| crystal | symmetry | functional | shear elastic modulus [GPa] | Young modulus [GPa] | Poisson's ratio ν | density [g/cc] | bulk modulus (K) [GPa] | universal elastic anisotropy (A_U) |
|---|---|---|---|---|---|---|---|---|
| Al1 Hf2 Ni4 Zn1 | P-3m1, No. 164 | r2SCAN | 64.0 | 170 | 0.33 | 10.1 | 168 | 0.09 |
| Ca5 Ge2 P1 | I4/mcm, No. 140 | r2SCAN | 32.9 | 79.3 | 0.20 | 3.01 | 43.9 | 0.29 |
| Ag1 F7 Y2 | R-3m, No. 166 | r2SCAN | 30.2 | 80.2 | 0.33 | 4.76 | 77.4 | 1.5 |
| Ba3 Cu2 Pd7 | R-3m, No. 166 | r2SCAN | 32.5 | 87.2 | 0.34 | 8.97 | 90.3 | 0.41 |